First-principles data

| Formula | Space group | System | Theory | Result |
|---|---|---|---|---|
| Ge2 Hf1 Ir2 Ni1 | P-4m2, #115 | - | MACE-MPA-0 (machine-learned potential) | C11 164.3 GPa; C12 176.2 GPa; C13 154.7 GPa; C33 155.8 GPa; C44 -2.44 GPa |
| La2 Ni17 | R-3m, #166 | cell parameters taken from La2Fe17 | PBEsol+DMFT | largest long-lived d-shell local moment in the paramagnetic state 0.326 μB; maximum instantaneous local moment of a d shell 1.034 μB; quasiparticle mass enhancement 2.135 |
| Hf1 S2 Se4 Sn2 | P3m1, #156 | - | r²SCAN+D3(BJ) | calculated band-gap energy 0.87 eV |
| C9H5N | P-1, #2 | biaxial ε∥ = +0.75%, (001) plane | rVV10 | calculated direct band gap 2.863 eV |